Q: What does PET-OMat-S (machine-learned potential) give for Ga2Al2N3P [Cm, no. 8] (-2% uniaxial strain along [001])?
A: The atomic volume is 13.2 A^3/atom.

Task: estimate the r²SCAN result for Ag2CuPS4 [I-42m, no. 121].
Answer: atomic volume 19.9 A^3/atom